{"formula": "ZnInGaO4", "sg": "R3m", "case": "Gd on Ga's site, ordered model, neutral", "xc": "DFT (r2SCAN)", "minimum principal value of the onsite force-constant tensor Φii of the gadolinium atom [eV/Å²]": 18.7, "on-site IFC of Gd (intermediate axis) [eV/Å²]": 22.5, "largest eigenvalue of the on-site force-constant matrix of Gd [eV/Å²]": 22.5}